Within r2SCAN, Y2FeC2 [C2/m] (remark: doubtful) is found to have a lowest Γ-point phonon frequency excluding acoustic modes (imaginary reported as negative) of 125.7 cm⁻¹.
Y3Ge2Si2 [C2/m] was studied in PBEsol, where its lowest Γ-point phonon frequency excluding acoustic modes (imaginary reported as negative) equals 112.6 cm⁻¹.
Ta2VW3 [P4/mmm] was studied in PBEsol, where its lowest Γ-point phonon frequency excluding acoustic modes (imaginary reported as negative) equals 65.95 cm⁻¹.
Within PBEsol, MgNi6Ga8 [R-3] is found to have a lowest Γ-point phonon frequency excluding acoustic modes (imaginary reported as negative) of 84.98 cm⁻¹.
Within PBEsol, Ti3Ru2Pt [P4/mmm] is found to have a lowest Γ-point phonon frequency excluding acoustic modes (imaginary reported as negative) of 87.01 cm⁻¹.
Within PET-MAD-S 1.6+D3(BJ) (machine-learned potential), AgHg2InS4 [Cm] is found to have a lowest Γ-point phonon frequency excluding acoustic modes (imaginary reported as negative) of 11.26 cm⁻¹.
Within PBEsol, Sc5GeTe5 [C2/m] is found to have a lowest Γ-point phonon frequency excluding acoustic modes (imaginary reported as negative) of 56.00 cm⁻¹.
Within MACE-MPA-0 (machine-learned potential), YRuO3 [Pnma] is found to have a lowest Γ-point phonon frequency excluding acoustic modes (imaginary reported as negative) of 58.71 cm⁻¹.
Within PBEsol, Mo5Ag [C2/m] is found to have a lowest Γ-point phonon frequency excluding acoustic modes (imaginary reported as negative) of 105.3 cm⁻¹.
Within rVV10, FeNb2S6 [C2/m] is found to have a lowest Γ-point phonon frequency excluding acoustic modes (imaginary reported as negative) of -42.32 cm⁻¹.
Within r2SCAN+rVV10, ScInSnF6 [P3] (remark: doubtful) is found to have a lowest Γ-point phonon frequency excluding acoustic modes (imaginary reported as negative) of 29.71 cm⁻¹.
Co2Pd2Ni [R3m] was studied in EAM (force field), where its lowest Γ-point phonon frequency excluding acoustic modes (imaginary reported as negative) equals 63.13 cm⁻¹.